crystal, case, method, remark, work function [eV]
GeS2Sb2Te2, "Sn dopant on a Sb site (site 1 of 2) in a sheet, 12.5% Sn", DFT-PBEsol, doubtful, 4.90